We ran LDA on ZrNbN2 [P4/mmm] and found that its density of electronic states g(E) within roughly 0.4 eV on either side of the Fermi level is 0.434 states/eV per atom.

We ran r²SCAN on a neutral carbon vacancy (V_C) in WMoCSi [P3m1] (36 atoms/cell) and found that its density of electronic states g(E) within roughly 0.4 eV on either side of the Fermi level is 0.470 states/eV per atom.

When CaGa2Si2 [I4/mmm] is calculated with revTPSS, the density of electronic states g(E) within roughly 0.4 eV on either side of the Fermi level is 0.328 states/eV per atom.

When neutral argon at an interstitial site (Ar_i) in lautite (CuAsS) (24 atoms/cell) is calculated with rVV10, the density of electronic states g(E) within roughly 0.4 eV on either side of the Fermi level is 0.146 states/eV per atom.